First-principles data

1. wurtzite ZnO (P63mc), Cu on Zn's site, charge +1, spin 1, about C1 symmetry, nucleus: Zn with 4 O at 1.95 to 2.05 Å, 3.22 Å from the atom with the most spin: DD-PBE0 on HSE06 geometries (remark: the isotropic part lacks core polarization) isotropic ⁶⁷Zn hyperfine coupling a -3.67 MHz, axial ⁶⁷Zn hyperfine coupling b (A∥ = a + 2b) 0.50 MHz
2. ZnGaInO4 (P2/m), point defect N_O, Ga and Zn ordered in rows, charge 0, spin 1/2, on the O site with 2 Ga and 2 Zn at a mean 2.03 Å, about Cs symmetry, nucleus: Zn with 4 O at 1.95 to 1.99 Å, 2.5 Å from the atom with the most spin: r2SCAN on HSE06 geometries (remark: the isotropic part lacks core polarization) isotropic ⁶⁷Zn hyperfine coupling a -19.2 MHz, axial ⁶⁷Zn hyperfine coupling b (A∥ = a + 2b) 3.01 MHz